First-principles data

## Cd-doped 4H-SiC (P6₃mc, 1.3×10²¹ cm⁻³, 2.78% of C sites substituted), periodic array of neutral dopants, site beside 4 Si (hexagonal), at the undoped r2SCAN lattice, site symmetry 3m, no spin-orbit coupling
LAK on r2SCAN geometries results
remark: not checked against measurements; another form is close in energy, and other methods may prefer it
computed majority-channel Cd p gap-level centroid, E − E_VBM: 2.09 eV
computed E − E_V at the bottom of the majority-spin Cd p gap level: 1.68 eV
computed upper edge of the majority-spin Cd p in-gap level relative to the VBM: 2.68 eV
occupied fraction of the majority-spin Cd p-derived defect level in the energy gap: 74 %
fraction of the majority-spin Cd p in-gap state localized on Cd: 29 %